DFT-r2SCAN run on Pu5Pb4 (P63/mcm) finished: resistivity times mean free path along worst axis = 70.6 ×10⁻¹⁶ Ω m², spin polarisation of current = -77 %
r2SCAN+rVV10 shifted to the HSE06 gap run on LaCeH2Br4 (P-6m2) finished: onset of direct absorption at 1 per μm = 4.20 eV, theoretical onset above band gap = 0.03 eV, onset of direct absorption at 10 per μm = 6.73 eV, direct absorption at 589 nm = 0.00 per μm, efficiency of an ideal solar cell 0.5 μm thick by direct absorption = 0.0 %